First-principles data

Zn3MgSc4 (P4/mmm, tetragonal)
functional: DFT (r2SCAN)
mean Bader basin volume (Sc): 13.6 Å³
mean Bader basin volume (Mg): 23.6 Å³
mean Bader basin volume (Zn): 26.6 Å³

Mg2Ba2P3 (C2/m, monoclinic)
functional: r2SCAN+rVV10
mean Bader basin volume (Ba): 27.4 Å³
mean Bader basin volume (Mg): 6.9 Å³
mean Bader basin volume (P): 38.7 Å³